Computed values

According to DFT-HSE06, Ti₄C₃S in P6₃/mmc has a mean density of states in a window of roughly ±0.4 eV centred on EF of 0.210 states/eV per atom, a Hill-averaged shear modulus GH of 177.1 GPa, a VRH-averaged elastic modulus E of 422.9 GPa, a c11 of 461.6 GPa, a c12 of 102.6 GPa and a c13 of 124.0 GPa.
According to DFT-r2SCAN, Zr₃NbO in R3̄m has a mean density of states in a window of roughly ±0.4 eV centred on EF of 0.738 states/eV per atom.
According to optB88-vdW, ZrRu17 in P-6m2 (far pair) has a mean density of states in a window of roughly ±0.4 eV centred on EF of 0.918 states/eV per atom.
At the BEEF-vdW level, K substituting for Ba in Ba2IrO4 in I4/mmm (1 in 10) shows a mean density of states in a window of roughly ±0.4 eV centred on EF of 0.522 states/eV per atom.
According to DFT-PBEsol, Pb substituting for Al in Al2C in P63/mmc (1 in 36) has a mean density of states in a window of roughly ±0.4 eV centred on EF of 0.121 states/eV per atom.
According to HSE06+D3(BJ), 1T-TaS2 in P-3m1 has a mean density of states in a window of roughly ±0.4 eV centred on EF of 0.361 states/eV per atom.
According to DFT-HSE06, the point defect Cd_Ir in IrAl₃ in P6₃/mmc (5.56% Cd doping) (remark: doubtful: the cells may differ in a second way, such as a distortion that only some of them made, so their differences needn't come from the stated change) has a mean density of states in a window of roughly ±0.4 eV centred on EF of 0.131 states/eV per atom.
At the HISS level, Fe₅Co in P1̄ shows a mean density of states in a window of roughly ±0.4 eV centred on EF of 0.332 states/eV per atom, a near-EF spin polarization of -44.51 % and a maximum local spin moment of 3.088 Bohr magnetons.